MgZnSeS (space group No. 1), under biaxial strain of +1.2% in the (001) plane by PET-MAD-S 1.6 (machine-learned potential) => ΔE vs. the undeformed cell 1.777 meV/atom, mean in-plane stress (negative in compression) 1.080 GPa
Lu₃ScC₂F₄ (space group No. 8) by HSE06+D3(BJ) => theoretical energy gap 1.81 eV
LaAuGa₆ (space group No. 123), under biaxial strain of +1% in the (100) plane by HSE06 (remark: without LO-TO splitting) => highest phonon wavenumber at q = 0 (without LO–TO splitting) 250 1/cm
LiYS₂ (space group No. 141) by PET-MAD-S 1.6+D3(BJ) (machine-learned potential) => ΔE_f -2.23 eV per atom
TaAu (space group No. 67) by PBEsol => V/N 17.2 Å³/atom
PdIrGeSi (space group No. 99) by r2SCAN => density of states N(E) averaged over approximately E_F ± 0.2 eV 0.395 states/eV per atom, average v_F 5.774 10⁵ m/s, isotropically averaged Drude plasma energy 5.227 eV, ab-plane unscreened plasma frequency 5.235 eV, ħω_p,c 5.210 eV, direction-averaged resistivity scaling figure of merit (ρ_0λ) 12.10 10⁻¹⁶ Ω m²
ordered P₂Se₀.₇₅S₀.₂₅ (space group No. 8) by vdW-DF3-opt2 => ΔE_f -0.04 eV per atom
LaYCuZn (space group No. 216), constrained to the LaYAgZn lattice by r2SCAN => density of states N(E) averaged over approximately E_F ± 0.2 eV 0.785 states/eV per atom, average v_F 3.927 10⁵ m/s